{"formula": "CdI2-type MnI2", "case": "4 GPa", "xc": "LDA", "remark": "not the ground state", "lowest q = 0 optical phonon frequency ν_opt (minus sign if imaginary) [cm^-1]": 83.95}
{"formula": "InGa4Sb5", "sg": "R3m", "xc": "r²SCAN+rVV10", "remark": "doubtful: it includes the strain energy of another functional's geometry", "formation energy [eV per atom]": -0.18}